formula	theory	remark	result
TiI* dissociation to Ti* + I* at the Si/Ti-terminated Ti5Si3(0001) surface	RPBE//rev-vdW-DF2	its magnetic state may differ from rev-vdW-DF2's; the saddle has no imaginary mode on a rigid slab	activation barrier from the adsorbed reactant 0.17 eV
*AlBrCl2 → *AlBrCl + *Cl on Al3Ti(110) (Al-terminated)	r2SCAN+rVV10//rev-vdW-DF2	the same calculation in rev-vdW-DF2 missed its lab check	activation barrier from the adsorbed reactant 0.26 eV; energy of the transition state relative to the gas-phase reactant -1.93 eV
decomposition of CH3CH(CH)NCHCH* into CH3C(CH)NCHCH* and H* over Ni/Si-terminated NiSi(010) (lattice constants ordered b < a < c)	rev-vdW-DF2	this method missed its lab check	activation barrier from the adsorbed reactant 0.86 eV
dissociation of adsorbed SiCl3CH3 into adsorbed SiCl2CH3 and adsorbed Cl on the Ru/Si-terminated (110) surface of CsCl-type RuSi	r2SCAN+rVV10//rev-vdW-DF2	the same calculation in rev-vdW-DF2 missed its lab check; DFT didn't follow the whole path	activation barrier from the adsorbed reactant 0.76 eV; energy of the transition state relative to the gas-phase reactant 0.15 eV